crystal; symmetry; system; functional; result
minrecordite CaZnC2O6; -; -; DFT (PBEsol); "highest phonon frequency at q = 0 for the cell used in the calculation 1413 1/cm; formation energy referenced to the R-3c phases of CaCO3 and ZnCO3 0.967 meV/atom"
monoclinic HfTiNbVO8; Cm, monoclinic; -; SevenNet-l3i5 (machine-learned potential); "highest phonon frequency at q = 0 for the cell used in the calculation 765.8 1/cm; formation energy referenced to the Cm phases of HfTiV2O8 and HfTiNb2O8 -82.12 meV/atom"
monoclinic MgSn2Pb2Se3Te2; Cm, monoclinic; -; SevenNet-0 (machine-learned potential); highest phonon frequency at q = 0 for the cell used in the calculation 206.2 1/cm
cubic PbZrO3; Pm-3m; -; r2SCAN meta-GGA; highest phonon frequency at q = 0 for the cell used in the calculation 842.9 1/cm
rhombohedral ordered Al0.75Ga0.25H3; R-3m, rhombohedral; -; AM05; "highest phonon frequency at q = 0 for the cell used in the calculation 1828 1/cm; formation energy referenced to the Fd-3m phases of AlH3 and GaH3 7.411 meV/atom"
tetragonal Ga2AlP3; I-4m2, tetragonal; -; r2SCAN meta-GGA; highest phonon frequency at q = 0 for the cell used in the calculation 453.1 1/cm
tetragonal MoO3; P4/nmm, tetragonal; -; DFT (PBEsol); highest phonon frequency at q = 0 for the cell used in the calculation 986.7 1/cm
cubic ordered Al0.75Ga0.25P; P-43m, cubic; -; PBEsol+D3(BJ); "highest phonon frequency at q = 0 for the cell used in the calculation 447.3 1/cm; formation energy referenced to the F-43m phases of AlP and GaP 1.969 meV/atom"
cubic ordered Zn0.25Cd0.75O; Pm-3m, cubic; -; DFT (PBE); highest phonon frequency at q = 0 for the cell used in the calculation 400.8 1/cm
Zr3Cl4F2; -; sheet; PET-MAD-S 1.6+D3(BJ) (machine-learned potential); highest phonon frequency at q = 0 for the cell used in the calculation 403.3 1/cm
cubic SnPb3Se4; Pm-3m, cubic; -; DFT (PBEsol); highest phonon frequency at q = 0 for the cell used in the calculation 95.92 1/cm
monoclinic ordered Sn0.75Ge0.25O2; P2, monoclinic; -; DFT (PBEsol); "highest phonon frequency at q = 0 for the cell used in the calculation 730.1 1/cm; formation energy referenced to the Pbcn phases of SnO2 and GeO2 20.04 meV/atom"
monoclinic Ga3AsP2O12; C2, monoclinic; -; r2SCAN meta-GGA; "highest phonon frequency at q = 0 for the cell used in the calculation 1184 1/cm; formation energy referenced to the P3121 phases of GaPO4 and GaAsO4 1.066 meV/atom"
hexagonal LaYRu6Si4; P6/mmm, hexagonal; -; PET-MAD-S 1.6 (machine-learned potential); highest phonon frequency at q = 0 for the cell used in the calculation 436.3 1/cm
triclinic Sn3GeS6Se2; P1, triclinic; -; r2SCAN meta-GGA; "highest phonon frequency at q = 0 for the cell used in the calculation 388.7 1/cm; formation energy referenced to the C2 phases of Sn2S3Se and Ge2S3Se -0.191 meV/atom"
tetragonal Ba4F4I3Cl; I4mm, tetragonal; -; DFT (PBEsol); "highest phonon frequency at q = 0 for the cell used in the calculation 287.4 1/cm; formation energy referenced to the P4/nmm phases of BaFI and BaFCl 17.81 meV/atom"